First-principles data

- tetragonal Ag2BeSiS4 in I-4: r2SCAN meta-GGA electric field gradient (EFG) Vzz at beryllium nuclei -0.011 ×10²¹ V/m², electric field gradient asymmetry η at the beryllium nucleus 0.00, abs(CQ) for Be 0.014 MHz, highest Be NQR frequency 0.007 MHz, electric field gradient (EFG) Vzz at silicon nuclei -0.058 ×10²¹ V/m², electric field gradient asymmetry η at the silicon nucleus 0.00
- CuAu-ordered GaAs0.5P0.5: r2SCAN + spin-orbit coupling spin-orbit splitting energy Δ0 of the valence band 0.21 eV, hole-band spin splitting 0.00 meV, spin-orbit-induced spin splitting in the conduction band 0.00 meV
- orthorhombic NbPd2Au in Pmmn: r2SCAN meta-GGA position of the reflectivity dip 400 nm, reflectance at the dip minimum 52 %
- tetragonal TiNbRhAu in P4mm: r2SCAN meta-GGA intraband plasma frequency 5.25 eV, rms electron group velocity at EF 4.06 ×10⁵ m/s, ρ·λ 7.91 ×10⁻¹⁶ Ω m², minimum unscreened plasma frequency 4.48 eV, max. plasma freq. 5.60 eV, resistivity–mean free path product along the best axis 6.92 ×10⁻¹⁶ Ω m²
- monoclinic Ag3Zn8 in C2/m: r2SCAN meta-GGA per-atom electron population of the occupied Ag(4d) states 9.8, band center ε_4d − EF of occupied Ag states -5.82 eV, per-atom electron population of the occupied Zn(3d) states 10, band center ε_3d − EF of occupied Zn states -8.06 eV
- rhombohedral Li16Ta2ON8 in R-3: r2SCAN meta-GGA elastic constant C11 177 GPa, elastic constant C12 36.4 GPa, elastic constant C13 55.4 GPa, elastic constant C33 141 GPa, elastic constant C44 86.7 GPa, elastic constant C14 -0.1 GPa
- monoclinic K5BiO5 in C2/c: r2SCAN + spin-orbit coupling hole-band spin splitting 0.00 meV, k-linear spin-splitting coefficient of the valence band 0.00 eV Å, spin-orbit-induced spin splitting in the conduction band 0.00 meV, coefficient α of the linear-in-k spin splitting in the conduction band 0.00 eV Å
- orthorhombic ditungsten pentoxide in Cmmm: r2SCAN+U on-site magnetic moment m_W 0.52 μ_B
- monoclinic PdPtBi in C2/m: r2SCAN meta-GGA electric field gradient (EFG) Vzz at palladium nuclei 4.91 ×10²¹ V/m², electric field gradient asymmetry η at the palladium nucleus 0.87, abs(CQ) for Pd 78.3 MHz, highest Pd NQR frequency 21.2 MHz, electric field gradient (EFG) Vzz at bismuth nuclei -5.49 ×10²¹ V/m², electric field gradient asymmetry η at the bismuth nucleus 0.87
- hexagonal scandium trifluoride in P6/mmm: r2SCAN meta-GGA electric field gradient (EFG) Vzz at scandium nuclei 0.70 ×10²¹ V/m², electric field gradient asymmetry η at the scandium nucleus 0.98, abs(CQ) for Sc 3.74 MHz, highest Sc NQR frequency 0.719 MHz
- tetragonal La5Ni2Te in I4/mcm: r2SCAN meta-GGA electronic density of states N(EF) with SO coupling 0.90 per eV per atom
- ZrNiRhPt in Pmmm: r2SCAN meta-GGA unscreened Drude plasma energy 4.33 eV, minimum unscreened ħω_p over polarizations 3.90 eV, energy of the lowest plasmon mode 13.57 eV, solar absorptance of an opaque sample 44 %, daylight transmission at 10 nm thickness 10 %, hyperbolic window width 0.00 eV